Calculations on the (010) surface of Ta3Mo2Rh (space group Cmmm) (6.7 Å film) with PBEsol yield a DOS within ~0.2 eV of E_F of 1.014 states/eV per atom. Calculations on a (100) slab of palladium tetrafluoride (space group Fdd2, #43) (13.8-Å-thick slab) with PBEsol yield a γ_surf of 0.90 J/m2. Calculations on a (110) slab of AlIr2Mo (space group P4/mmm, #123) (8.0-Å-thick slab) with r2SCAN yield a WF of 4.81 eV. With LDA, we obtain for Si-site Ag (Ag_Si) in eulytine (bismuth orthosilicate) (1 of 6 replaced) (remark: doubtful: it includes the strain energy of another functional's geometry) an energy of substitution of 10.97 eV. With HSE06, we obtain for Ir-site Pt (Pt_Ir) (next to 10 Ir and 2 Rh) in Ir7Rh (space group Fm-3m, #225) (1 of 28 replaced) an energy of substitution of 0.10 eV. With PET-OMat-S (machine-learned potential), we obtain for a (101) slab of Cl4Cs2I2Te (space group I4/mmm, #139) (18.8-Å-thick slab) a γ_surf of 0.02 J/m2. Calculations on Se-site N (N_Se) in CuSc2Se (space group P21/m, #11) (1 of 8 replaced) with HSEsol yield a DOS within ~0.4 eV of E_F of 0.467 states/eV per atom. Calculations on a (010) slab of Bi2CaIn2Sn (space group Pmc21, #26) (10.7-Å-thick slab) with optB88-vdW yield a DOS within ~0.2 eV of E_F of 0.364 states/eV per atom.